PET-MAD, anharmonic (SCPH), on a structure that the potential relaxed and DFT didn't run on Ba3SrO4 (space group Pm-3m), temperature: 300 finished: anharmonicity score at 300 K for classical nuclei from SCPH with an ML potential = 0.36
PET-MAD, anharmonic (SCPH), on a structure that the potential relaxed and DFT didn't run on La5AgS8 (space group No. 82), temperature: 300 finished: anharmonicity score at 300 K for classical nuclei from SCPH with an ML potential = 0.29